{"compound": "O vacancy near the monoclinic-HfO2(001)/amorphous-SiO2 interface", "system": "3.4 Å from interface 1 on the m-HfO2 side, 3-fold Hf-coordinated site", "method": "HSE06 hybrid DFT", "remark": "one site in one model; a metastable level; a nearby site is lower; a lower state of another sort isn't counted; this method missed its lab check", "vertical level above valence band of monoclinic HfO2 (charge +1 to 0) [eV]": 5.17, "relaxation energy after the vertical transition (charge +1 to 0) [eV]": 1.10, "vertical level above valence band of monoclinic HfO2 (charge 0 to +1) [eV]": 2.88, "relaxation energy after the vertical transition (charge 0 to +1) [eV]": 1.19, "mass-weighted displacement ΔQ between the charge states (+1/0) [amu^½ Å]": 3.9}